Within r²SCAN+rVV10, NiGe (101) grown on K2Te (110) is found to have a shortest interfacial contact distance of 2.57 Å and an interface dipole barrier of 2.17 eV. Within r²SCAN+rVV10, PtGe (001) grown on AlGaAs2 (001) [zincblende (100)] is found to have a shortest interfacial contact distance of 2.44 Å and an interface dipole barrier of 0.283 eV.